First-principles data

Formula, Space group, Case, Theory, Remark, Result
monoclinic HfO2, P21/c, "defect pair of Sc incorporated on the Hf sublattice and F incorporated on the O sublattice (ScHf–FO), charge +1, spin 1/2, on the O site with 3 Hf at a mean 2.08 Å, about C1 symmetry, nucleus: Sc with 6 O at 2.09 to 2.21 Å and 1 F at 2.19 Å, part of the defect, 2.16 Å from the atom with the most spin", HSE06, not checked against measurements, quadrupole coupling eQVzz/h of ⁴⁵Sc -16.6 MHz; field-gradient asymmetry η 0.52
"aqueous conversion of [Ru(C4H3O6)(OH)(H2O)2] (octahedral, triplet, ligand bound by 1 alcohol O and 2 carboxyl O, protonated at alcohol O) to [Ru(C4H4O6)(OH)2(H2O)2] (octahedral, singlet, ligand bound by 1 alcohol O and 1 carboxyl O, protonated at alcohol O and carboxyl O)", -, "balanced by liquid water; ligand, in any protonation state: L-tartrate", r²SCAN-D4/SMD//B3LYP-D4 with no outer waters, not checked against measurements, standard Gibbs energy change at 25 °C 28.6 kJ/mol
interstitial O near the a-Al2O3/a-InGaZnO4 interface, -, "0.9 Å from interface 2 in a-Al2O3, bonded to 2 O for q = +2 and to 3 Al for q = -2", HSE06, one site in one model; a metastable level; not converged with the cell's size; this method missed its lab check; includes rebonding, mass-weighted displacement ΔQ between the charge states (0/-1) 14.0 amu^½ Å
amorphous SiO2 surface carrying 4.1 × 10¹⁴ OH/cm², -, "band of the O-H stretch of hydrogen-bonded OH bonded to Si (the higher in wavenumber of 2 such; one mode per cell) at the reacting site before the step O-H* + SiMe3(OMe) → O-SiMe2(OMe)* + CH4, simulation cell of 1.5 nm²", r²SCAN+rVV10, "such values missed their lab check in r2SCAN+rVV10; one small patch, and a learned potential made the glass; rough for a hydrogen-bonded group", anharmonic wavenumber (Morse estimate) 3395 cm-1
O2 adsorbed on Ru(10-15) precovered with 1.2 chd per nm², -, "1.69 nm² cell, chd: 1,3-cyclohexadiene", RPBE//rev-vdW-DF2, the same calculation in rev-vdW-DF2 missed its lab check on clean surfaces; an adsorbed state may be short-lived; it may split as it lands, adsorption energy (negative if bound) -1.92 eV
"Ta-doped ZnO (P63mc, 1.39% of Zn sites substituted, 5.9×10²⁰ cm⁻³)", -, "neutral dopants in a periodic supercell, lattice constants fixed at the undoped r2SCAN values, 3m site symmetry, without SOC", r2SCAN, "the same calculation in HSE06 missed its lab check; another form is close in energy, and other methods may prefer it", rise of the absorption edge (undoped host with as many electrons in rigid bands) 0.956 eV; optical effective mass (undoped host with as many electrons in rigid bands) 0.395 m_e; unscreened plasma energy (undoped host with as many electrons in rigid bands) 1.43 eV
alpha-Al2O3, R-3c, "defect pair of F incorporated on the O sublattice and C incorporated on the O sublattice (FO–CO), charge 0, spin 1/2, about C1 symmetry, nucleus: Al with 4 O at 1.82 to 2.08 Å and 1 C at 1.97 Å, 1.97 Å from the atom with the most spin", HSE06, -, quadrupole coupling eQVzz/h of ²⁷Al -11.7 MHz; field-gradient asymmetry η 0.54; net spin on the atom (in its Voronoi cell) 0.041 electrons; net s spin on the atom (in its PAW sphere) 0.008 electrons; net p spin on the atom (in its PAW sphere) 0.015 electrons; net d spin on the atom (in its PAW sphere) 0.009 electrons
C on O's site with added H near the interface of amorphous HfO2 on amorphous InGaZnO4, -, 0.9 Å into the amorphous InGaZnO4 from interface 1, r2SCAN, one site in one model; one charge is only metastable; the glass itself may hold the carrier; includes a wider rearrangement of the stack; the same calculation in HSE06 missed its lab check, transition level above valence band of amorphous InGaZnO4 (+2/+1) 1.97 eV; transition level above valence band of amorphous InGaZnO4 (0/-1) 1.94 eV
non-crystalline Ga-Zn oxide of metal composition Ga:Zn = 2:1, -, "Ga atom (bonded to 4 O at 1.82 to 1.86 Å), quenched structure 6, no defects", HSE06 on r²SCAN geometries, "such values missed their lab check; a learned potential made the glass; the sign means little, as η is near 1", quadrupole coupling C_Q of ⁷¹Ga 13.1 MHz
the aqueous cleavage of the Si-O bond of Si(NH2)2(OH)-OSiH3 (a cluster model of silicon oxynitride) by water (helped by NH3), -, "3 further explicit waters, etchant at 1 mol/L, associative path", ωB97M-V/C-PCM//B3LYP-D4, this method missed its lab check, "Gibbs energy of the reactant complex relative to the separated reactants (25 °C) 35.6 kJ/mol; Gibbs energy of the first transition state relative to the separated reactants (Si-O forms and H transfer, 25 °C) 60.2 kJ/mol; Gibbs energy of the first intermediate relative to the separated reactants (adduct, 25 °C) 31.2 kJ/mol; Gibbs energy of the second transition state relative to the separated reactants (H transfer, 25 °C) 44.1 kJ/mol; Gibbs energy of the second intermediate relative to the separated reactants (adduct, 25 °C) 2.0 kJ/mol; Gibbs energy of the third transition state relative to the separated reactants (2 H transfers, 25 °C) 45.0 kJ/mol"
HfZrO4, P-1, "Ce incorporated on the Zr sublattice (CeZr), chemically ordered alloy", r²SCAN with HSE06 band edges, such peaks were too low in GaN; not checked against measurements, emission peak if radiative (hole capture at charge -1) 2.98 eV
product adduct in the gas-phase ligand-exchange reaction of Co(CH2CHCH2)(CO)3 with SiCl4 to give CoCl(CO)3 and SiCl3CH2CHCH2, -, S = 0, PBE0-D3(BJ)//ωB97X-D3(BJ) (ωB97X-V for some structures), not checked against measurements, enthalpy at 298 K relative to the separated reactants 1.7 kJ/mol
zinc-blende GeSi, -, Au incorporated on the Si sublattice (AuSi), DD-RSH-CAM, "unreliable, as a larger cell changes the relaxation energy greatly", relaxation energy (hole capture at charge -1) 0.12 eV
diffusion of Cl along the fcc Ag Σ5 (310)[001] symmetric tilt GB, -, -, r2SCAN, this method missed its lab check, migration barrier of the pair of substitutional Cl and a vacancy on Ag sites (along [001]) 0.71 eV; migration barrier of the pair of substitutional Cl and a vacancy on Ag sites (along [1-30]) 0.82 eV; migration barrier of the Cl interstitial or interstitialcy (along [001]) 0.42 eV; migration barrier of the Cl interstitial or interstitialcy (along [1-30]) 0.65 eV
ZrO2 (amorphous), -, "reaction Zr-O + CH3OH → Zr-OCH3 + H-O of one molecule with one Zr-O bond, at one 2.18 Å bond picked for a low product, with the attacked Zr bonded to 6 O, and the leaving O to 4 Zr at angles of 100°, 103° and 106° to the bond, at the transition state", r²SCAN+rVV10, a learned potential made the glass; other bonds change too; the attacked bond doesn't fully break, imaginary wavenumber with the rest of the glass held still 898 cm-1; distance from the attacked Zr to the leaving O 2.14 Å; distance from the attacked Zr to the molecule's O 2.66 Å; distance from the molecule's O to the transferred H 1.18 Å; distance from the leaving O to the transferred H 1.31 Å
a-InGaZnO (In:Ga:Zn = 2:3:1), -, "In atom (neighbours O at 2.05, 2.06, 2.14, 2.24, 2.48 and 2.55 Å; nearest metal Ga at 3.05 Å; 2.73 Å from the defect) at interstitial H (charge +1; as a hydroxyl; nearest metals Zn at 2.3 Å, Ga at 2.6 Å, In at 2.6 Å, In at 2.7 Å and Ga at 2.9 Å)", LAK on r²SCAN geometries, "such values missed their lab check, which had only other elements; a learned potential made the glass", quadrupole coupling C_Q of ¹¹⁵In 176 MHz; field-gradient asymmetry η 0.65
O vacancy plus H close to the interface between orthorhombic-phase Hf0.5Zr0.5O2(100) and amorphous Al2O3, -, 0.7 Å from interface 1 on the amorphous Al2O3 side, HISS, one site in one model; the passivant doesn't stay bonded at the defect; its depth differs with its charge; the same calculation in HSE06 missed its lab check, transition level above valence band of orthorhombic Hf0.5Zr0.5O2 (+3/+1) 3.42 eV
single Ag impurity in porous organosilicate glass (SiCOH) with methyl groups numbering two-thirds of the Si atoms, -, "charge state +1, ground-state site in each structural model, averaged over models", r2SCAN, this method missed its lab check; the glass is a bond-switching model, distance from Ag to its nearest atom 2.25 Å
the reaction N2H4* + F* → NH2NH* + HF* on Mo(321) precovered with 10.8 F per nm², -, 1.11 nm² cell, optB88-vdW//rev-vdW-DF2, "not checked against measurements; the layer rearranges into a higher form than its reference, and a lower one may exist", reaction energy (each species adsorbed separately) 0.44 eV
TaN, P-62m, "Y migration by the vacancy mechanism, on Ta's site, paired with a vacancy of Ta", optB86b-vdW on r²SCAN geometries, not checked against measurements; activation energies built on it missed their lab check, migration barrier (within the (001) plane) 3.54 eV; upper bound on the migration barrier (in all three dimensions) 4.07 eV; top of the highest hop in which the guest moves (above the lowest guest-vacancy pair) 1.86 eV
non-crystalline In-Ga oxide of metal composition In:Ga = 2:1, -, "In atom (bonded to 5 O; 3.20 Å from the defect) at an O vacancy holding one H (charge +1; as H on metal; the missing O was bonded to 1 In and 2 Ga; nearest metals In at 1.6 Å, Ga at 1.9 Å, Ga at 3.2 Å, In at 3.2 Å and Ga at 3.3 Å)", HSE06 on r²SCAN geometries, "such values missed their lab check, which had only other elements; a learned potential made the glass; includes a lasting rearrangement of the glass", quadrupole coupling C_Q of ¹¹⁵In -244 MHz
gas-phase ion-pair formation e⁻ + Ni(EtCp)H → NiH⁺ + EtCp⁻ + e⁻, -, -, CCSD(T)//ωB97X-D3(BJ), not checked against measurements, thermochemical threshold energy at 0 K 10.01 eV
one Mn interstitial in FSG (SiOF) with 7% F, -, average of the lowest-energy sites of the cells, r²SCAN+rVV10 on r²SCAN geometries, not checked against measurements; the glass is a bond-switching model, transition level above valence band (+2/+1) 3.08 eV; transition level above valence band (+1/0) 3.43 eV
WO3 (amorphous), -, "reaction W-O + H2 → W-H + H-O of one molecule with one W-O bond, at one 1.69 Å bond picked as typical, with the attacked W bonded to 5 O, and the leaving O to 1 W, with the molecule beside it, before it reacts", r²SCAN+rVV10, "a learned potential made the glass; its cells are open ones, with large voids", Bader charge of the attacked W 2.98 e; Bader charge of the leaving O -0.79 e; Bader charge of the molecule's attacking H 0.02 e; Bader charge of the transferred H -0.01 e